Simulation summary

compound, symmetry, case, method, result
orthorhombic Zr2CSi(010) surface, Pmc21, 15.1 Å thick, PBEsol, mean NN distance 2.335 Å; geometric slab thickness excluding atomic radii 13.87 Å; minimum atomic pair distance r_min 2.143 Å
WMoSi4, C2/m, "(100) surface, 11.8 Å film", PBE, mean NN distance 2.566 Å; geometric slab thickness excluding atomic radii 10.31 Å; minimum atomic pair distance r_min 2.528 Å
TiSi2, -, "slab cut parallel to the (001) plane, ca. 7 Å thick, outermost silicon exchanged for vanadium", PBEsol, mean NN distance 2.511 Å; geometric thickness (center to center of the outermost atoms) 5.704 Å; distance from a substituted site to the nearest host atom in the film 2.508 Å
monoclinic BiSbS3, Cm, "two-dimensional crystal, 2-layer stack", r²SCAN+D3(BJ), mean NN distance 2.534 Å; geometric thickness (center to center of the outermost atoms) 15.97 Å; average spacing between adjacent layers 9.284 Å
nickeline (NiAs), -, "(11-20)-oriented surface, 7.3 Å thick", PBE, mean NN distance 2.362 Å; geometric slab thickness excluding atomic radii 5.604 Å; minimum atomic pair distance r_min 2.318 Å
orthorhombic AlNbO4(010) surface, Cmmm, 12.9 Å thick, LDA, mean NN distance 1.892 Å; geometric slab thickness excluding atomic radii 12.35 Å; minimum atomic pair distance r_min 1.821 Å
rhombohedral Lu4IrCuZn2(10-10) surface, R-3m, 6.9 Å thick, r2SCAN, mean NN distance 2.806 Å; geometric slab thickness excluding atomic radii 5.822 Å; minimum atomic pair distance r_min 2.659 Å
Pd7Ga3, C2/m, "(010) surface, 4.1 Å film", PBE, mean NN distance 2.527 Å; geometric slab thickness excluding atomic radii 2.865 Å; minimum atomic pair distance r_min 2.498 Å
AgIn, -, "slab cut parallel to the (100) plane, ≈7-Å-thick layer with the outermost In substituted by Al, indices in the ordered crystal's lattice basis", PBEsol, mean NN distance 2.815 Å; geometric thickness (center to center of the outermost atoms) 4.596 Å; distance from a substituted site to the nearest host atom in the film 2.812 Å
monoclinic La2YScO6(010) surface, Cm, 5.6 Å thick, LDA, mean NN distance 2.128 Å; geometric slab thickness excluding atomic radii 4.292 Å; minimum atomic pair distance r_min 1.917 Å
rhombohedral MgCaO2(10-10) surface, R-3m, 4.6 Å thick, PBEsol, mean NN distance 2.034 Å; geometric slab thickness excluding atomic radii 4.140 Å; minimum atomic pair distance r_min 1.870 Å
cuprite-type Ag2O(111) surface, -, 8.1 Å thick, PBEsol, mean NN distance 2.044 Å; geometric slab thickness excluding atomic radii 6.736 Å; minimum atomic pair distance r_min 2.016 Å